Calculations on rhombohedral ZrSn2S6 (space group No. 148) with rVV10 (remark: doubtful: the gap is so narrow that the bands may be inverted) yield an electron band mass of 0.51 m_e.
With mBEEF, we obtain for tetragonal IrPtNiGa (space group No. 129) (remark: doubtful: it includes the strain energy of another functional's geometry) a heat of formation of -0.36 eV atom⁻¹.